## (101) facet of SiO₂ (α-cristobalite) terminated by NH₂ at an areal density of 4.9 nm⁻², band of the antisymmetric deformation of CH3 bonded to N (mixed with the antisymmetric deformation of CH3 bonded to C; 6 modes per cell) at the reacting site after the step N-H* + Hf(NEtMe)4 → N-Hf(NEtMe)3* + HNEtMe, A_cell = 1.6 nm²
r2SCAN+rVV10 results
remark: such values missed their lab check in r2SCAN+rVV10; one of several forms of this termination; the product may have lower forms
intensity-weighted centroid of the harmonic frequencies: 1480 cm-1
harmonic frequency ω of the deuterated analog (D for H): 1062 cm-1

## 4H-SiC(0001) with 1 ML of H atop the surface Si atoms, band of the symmetric C-H stretch of CH3 bonded to Si (3 modes per cell) at the reacting site after the step Si-H* + SiMe3(NMe2) → Si-SiMe3* + HNMe2, A_cell = 1.0 nm²
r2SCAN+rVV10 results
remark: the product may have lower forms
intensity-weighted centroid of the harmonic frequencies: 3010 cm-1
fundamental frequency in the Morse oscillator model: 2882 cm-1
harmonic frequency ω of the deuterated analog (D for H): 2164 cm-1

## (111)-oriented bixbyite In₂O₃ with a hydroxylated surface (bridging OH: 3.4 nm⁻²), band of the symmetric Mo-O stretch of O bonded to In and Mo (mixed with the skeletal bend at In bonded to six O; one mode per cell) at the reacting site after the step O-H* + MoO2Cl2 → O-MoO2Cl* + HCl, A_cell = 1.8 nm²
r2SCAN+rVV10 results
remark: such values missed their lab check in r2SCAN+rVV10; the product may have lower forms
harmonic wavenumber: 967 cm-1
harmonic frequency ω of the deuterated analog (D for H): 967 cm-1

## hydrogen-terminated silicon (100)-(2×1) with one hydrogen atom at each end of every dimer, band of the rock of CH3 bonded to Si (mixed with the antisymmetric Si-C stretch of CH3 bonded to Si; the 2nd highest in wavenumber of 3 such; 2 modes per cell) at the reacting site after the step Si-H* + SiMe3Cl → Si-SiMe3* + HCl, A_cell = 1.2 nm²
GGA-PBEsol results
remark: the product may have lower forms
intensity-weighted centroid of the harmonic frequencies: 724 cm-1

## monoclinic HfO2 [P21/c], Zr on Hf's site next to interstitial N, charge +2, C1 symmetry, local vibrational mode: the 2nd highest of 2, an asymmetric O-N-O stretch
r2SCAN meta-GGA results
remark: its lab check passed, but had no case like this
harmonic wavenumber: 919 cm-1
harmonic vibrational frequency with the defect's ¹⁴N replaced by ¹⁵N: 901 cm-1

## alpha-gallium nitride, Hᵢ–Nᵢ center, charge 0, C1 symmetry, local vibrational mode: the 3rd highest of 8, a bend or wag of H across its bond to N
RPBE at r2SCAN's lattice results
harmonic wavenumber: 1103 cm-1

## Ge(100)-(2×1) surface made up of H–Ge–Ge–OH dimers with all OH groups on one side of the row, band of the bend of OH bonded to Ge (3 modes per cell) at the reacting site before the step O-H* + MoO2Cl2 → O-MoO2Cl* + HCl, A_cell = 1.3 nm²
GGA-PBEsol results
intensity-weighted centroid of the harmonic frequencies: 914 cm-1

## β-Si₃N₄(0001) with NH₂ and NH coverages of 6.0 and 6.0 nm⁻², band of the rock of NH2 bonded to two Si (one mode per cell) at the reacting site before the step N-MoF5* + NH3 → N-MoF4(NH2)* + HF (earlier: MoF6 binds at N-H and loses F as HF; one surface proton had also moved), A_cell = 1.5 nm²
rev-vdW-DF2 results
remark: such values missed their lab check in r2SCAN+rVV10; less sure, as it couples to atoms that were held
harmonic wavenumber: 770 cm-1

## hydroxylated α-Al₂O₃(0001) surface with 15.3 bridging OH groups per nm², band of the bend of OH bonded to two Al and Hf (the 2nd highest in wavenumber of 3 such; one mode per cell) at the reacting site after the step O-H* + Hf(MeCp)2Me(OMe) → O-Hf(MeCp)2(OMe)* + CH4, A_cell = 1.4 nm²
rev-vdW-DF2 results
remark: such values missed their lab check in r2SCAN+rVV10; the product may have lower forms
harmonic wavenumber: 1070 cm-1

## clean Si0.75Ge0.25(001)-2×1, band of the Si-H stretch of SiH bonded to two Cl and Si (one mode per cell) at the reacting site after the step SiH2Cl2(g) → SiHCl2* + H* (at the two atoms of one dimer (bare Si and bare Si)), 2.4 nm² cell
r2SCAN+rVV10 results
remark: the product may have lower forms
harmonic wavenumber: 2208 cm-1
fundamental frequency in the Morse oscillator model: 2128 cm-1
harmonic frequency ω of the deuterated analog (D for H): 1589 cm-1

## monoclinic IGZO [P2/m, No. 10], Nᵢ, Ga and Zn ordered in rows, charge +3, C1 symmetry, local vibrational mode: the 2nd highest of 3 found about its light atoms, mainly a stretch of O-N
PBEsol at r2SCAN's lattice results
remark: its lab check passed, but had no case like this; further local modes may be missing
harmonic wavenumber: 1197 cm-1

## uncovered (0001) face of ruthenium, band of the antisymmetric C-H stretch of CH3 bonded to three Ru (one mode per cell) at the reacting site before the step Me* + H* → CH4 (earlier: CH4 dissociates at a bond to H), A_cell = 1.0 nm²
r2SCAN+rVV10 results
remark: such values missed their lab check in r2SCAN+rVV10
harmonic wavenumber: 2793 cm-1
fundamental frequency in the Morse oscillator model: 2644 cm-1
harmonic frequency ω of the deuterated analog (D for H): 2061 cm-1

## amorphous Si₂N₂O surface carrying 1.7 × 10¹⁴ NH₂, 3.4 × 10¹⁴ OH and 3.4 × 10¹⁴ NH per cm², band of the rock of NH2 bonded to Si (mixed with the bend of OH bonded to Si; the lower in wavenumber of 2 such; one mode per cell), A_cell = 1.2 nm²
GGA-PBEsol results
remark: such values missed their lab check in r2SCAN+rVV10; one small patch, and a learned potential made the glass
harmonic wavenumber: 833 cm-1